First-principles data

With DFT (r2SCAN), we obtain for hexagonal ordered BaCuP₀.₅As₀.₅ [P6̄m2, no. 187] a DOS near EF (about ±0.2 eV) of 0.098 states/eV per atom.

With WC, we obtain for Ta2PtAl3 [R-3m] a DOS near EF (about ±0.2 eV) of 0.419 states/eV per atom.

With DFT (r2SCAN), we obtain for Mn3Al2Si [Cmmm] (on the lattice of Mn3Al2Ge) a DOS near EF (about ±0.2 eV) of 0.433 states/eV per atom, a spin polarisation near the Fermi level of -29.40 %, a maximum site-projected spin moment of 2.783 μB and an atomic orbital magnetic moment (most magnetic element) of 0.015 μB.

With DFT (PBEsol), we obtain for tetragonal As₃Pd₄Sr₂ [I4̄m2, no. 119] (at 4 GPa) a DOS near EF (about ±0.2 eV) of 0.475 states/eV per atom.

Calculations on tetragonal Al₅Ni₄Ru [P4/mmm, no. 123] (+1.5% uniaxial strain along [001], other dimensions held) with DFT (r2SCAN) yield a DOS near EF (about ±0.2 eV) of 0.436 states/eV per atom, an energy relative to the unstrained structure of 1.963 meV/atom and a uniaxial normal stress (compression negative) of 3.698 GPa.

Calculations on Pd8Mn [I4/mmm] with hybrid DFT (HSE06) yield a DOS near EF (about ±0.2 eV) of 0.434 states/eV per atom, a spin polarisation near the Fermi level of -59.34 % and a maximum site-projected spin moment of 4.438 μB.

With N12, we obtain for cubic CoGaIrV [F4̄3m, no. 216] a DOS near EF (about ±0.2 eV) of 0.543 states/eV per atom, an avg. Fermi velocity vF of 1.660 10⁵ m/s, a spin polarisation near the Fermi level of 95.20 % and a maximum site-projected spin moment of 1.274 μB.

With hybrid DFT (HSE06), we obtain for tetragonal MgPt₂Sc₃ [P4/mmm, no. 123] a DOS near EF (about ±0.2 eV) of 0.400 states/eV per atom.

Calculations on trigonal SeTe₅Ti₃ [P3m1, no. 156] (+3% shear strain between [1-100] and [11-20]) with DFT (LDA) yield a DOS near EF (about ±0.2 eV) of 0.485 states/eV per atom.

With TASK, we obtain for hexagonal Ag₃Cu₃La₂Sr [P6̄2m, no. 189] (-1.6% uniaxial strain along [11-20]) a DOS near EF (about ±0.2 eV) of 0.564 states/eV per atom.

With revTPSS, we obtain for β-Sn [I41/amd] (+4.5% shear strain between [110] and [001]) a DOS near EF (about ±0.2 eV) of 0.463 states/eV per atom, an avg. Fermi velocity vF of 12.93 10⁵ m/s, an energy relative to the unstrained structure of 3.328 meV/atom and a shear stress component of 0.924 GPa.

With DFT (LDA), we obtain for Li2CdSn [F-43m] (on the lattice of Li2MgSn) a DOS near EF (about ±0.2 eV) of 0.095 states/eV per atom.

With SOGGA, we obtain for hexagonal FeMg₅Y₃ [P6̄2m, no. 189] (remark: not the ground state) a DOS near EF (about ±0.2 eV) of 1.211 states/eV per atom, a spin polarisation near the Fermi level of -20.53 % and a maximum site-projected spin moment of 2.272 μB.

With SCAN, we obtain for ScAu [Pm-3m] a DOS near EF (about ±0.2 eV) of 0.559 states/eV per atom and an avg. Fermi velocity vF of 6.734 10⁵ m/s.

Calculations on orthorhombic Ge₂NiY [Cmcm, no. 63] (+3% biaxial strain in the (010) plane) with hybrid DFT (HSE06) yield a DOS near EF (about ±0.2 eV) of 0.300 states/eV per atom.

Calculations on tetragonal Fe₂MnPdPt₂ [P4/mmm, no. 123] (on the lattice of MnFe2Pt2Ni) with DFT (r2SCAN) yield a DOS near EF (about ±0.2 eV) of 0.575 states/eV per atom, a spin polarisation near the Fermi level of -52.12 % and a maximum site-projected spin moment of 3.917 μB.

With DFT (r2SCAN), we obtain for cubic AmO₂ (americium dioxide) [Fm3̄m, no. 225] (remark: doubtful) a DOS near EF (about ±0.2 eV) of 0.715 states/eV per atom, an avg. Fermi velocity vF of 2.442 10⁵ m/s and a spin polarisation near the Fermi level of 100 %.

Calculations on rhombohedral C₂NbSi [R3m, no. 160] with vdW-DF-cx yield a DOS near EF (about ±0.2 eV) of 0.474 states/eV per atom and an avg. Fermi velocity vF of 3.290 10⁵ m/s.

With DFT (r2SCAN), we obtain for orthorhombic Co₂O₃Sr [Cmmm, no. 65] (+3.38% shear strain between [001] and [010]) a DOS near EF (about ±0.2 eV) of 0.410 states/eV per atom, a spin polarisation near the Fermi level of -47.65 %, an energy relative to the unstrained structure of 0.860 meV/atom and a shear stress component of 0.625 GPa.

With EV93, we obtain for rhombohedral AlB₄NP₄ [R3m, no. 160] (at 20 GPa) a DOS near EF (about ±0.2 eV) of 0.201 states/eV per atom.

Calculations on tetragonal NTaTi [P4/nmm, no. 129] with DFT (r2SCAN) yield a DOS near EF (about ±0.2 eV) of 0.774 states/eV per atom, a G_Hill of 117.9 GPa, an E_VRH of 300.6 GPa, an elastic stiffness c11 of 434.3 GPa, an elastic stiffness c12 of 194.0 GPa and an elastic stiffness c13 of 172.3 GPa.

With r2SCAN+D3(BJ), we obtain for cubic KrF₂ (krypton difluoride) [Fm3̄m, no. 225] (at 4 GPa) (remark: doubtful: a missing or small moment may come from starting with too little spin, or none) a DOS near EF (about ±0.2 eV) of 2.719 states/eV per atom, an avg. Fermi velocity vF of 1.101 10⁵ m/s and an enthalpy relative to the I4/mmm phase of 858.4 meV/atom.

With DFT (PBEsol), we obtain for 1T-platinum ditelluride (-2% biaxial strain in the (0001) plane) (remark: doubtful: it relaxed to a cell whose proportions differ from the given one's by over 8%) a DOS near EF (about ±0.2 eV) of 0.455 states/eV per atom, an avg. Fermi velocity vF of 5.631 10⁵ m/s, an energy relative to the unstrained structure of 10.72 meV/atom and an average of the two in-plane principal stresses (tension taken as positive) of -3.511 GPa.

With DFT (r2SCAN), we obtain for orthorhombic B₂Ni₂PdRu [Fmm2, no. 42] (remark: doubtful: the average over energy may be far from the value at the Fermi level itself, and can even change the other way) a DOS near EF (about ±0.2 eV) of 0.492 states/eV per atom.

Calculations on rhombohedral LiO₆Pb₂Ti [R3, no. 146] (+3% uniaxial strain along [1-100]) with TASK yield a DOS near EF (about ±0.2 eV) of 0.284 states/eV per atom.

Calculations on hexagonal BaCu₂Pt₃ [P6/mmm, no. 191] (-1.2% uniaxial strain along [0001]) with DFT (PBEsol) yield a DOS near EF (about ±0.2 eV) of 0.558 states/eV per atom, an energy relative to the unstrained structure of 1.921 meV/atom and a uniaxial normal stress (compression negative) of -2.176 GPa.

Calculations on tetragonal Al₄Co₅Ti [P4/mmm, no. 123] with DFT (r2SCAN) (remark: doubtful) yield a DOS near EF (about ±0.2 eV) of 0.379 states/eV per atom, a spin polarisation near the Fermi level of 45.75 % and a maximum site-projected spin moment of 0.647 μB.

With DFT (PBEsol), we obtain for monoclinic Ge₂NbSi₂W [C2/m, no. 12] (+0.8% biaxial strain in the (001) plane) a DOS near EF (about ±0.2 eV) of 0.256 states/eV per atom, an energy relative to the unstrained structure of 2.134 meV/atom and an average of the two in-plane principal stresses (tension taken as positive) of 3.125 GPa.

Calculations on Hg2PbBi5 [Cm] with DFT (PBEsol) yield a DOS near EF (about ±0.2 eV) of 0.488 states/eV per atom.

Calculations on NbMo3 [Immm] with DFT (r2SCAN) yield a DOS near EF (about ±0.2 eV) of 0.465 states/eV per atom.

With DFT (r2SCAN), we obtain for tetragonal Al₄CoNi₂Pt [I4mm, no. 107] a DOS near EF (about ±0.2 eV) of 0.586 states/eV per atom, a G_Hill of 60.61 GPa, an E_VRH of 164.1 GPa, an elastic stiffness c11 of 312.3 GPa, an elastic stiffness c12 of 76.14 GPa and an elastic stiffness c13 of 175.2 GPa.

Calculations on hexagonal HfSe [P6₃/mmc, no. 194] (on the lattice of TiSe) with DFT (PBEsol) yield a DOS near EF (about ±0.2 eV) of 0.334 states/eV per atom and an avg. Fermi velocity vF of 4.621 10⁵ m/s.